Computed values

1. InAg3Tl2Te4 [P-3m1]: r2SCAN+rVV10 calculated bandgap energy 0.00 eV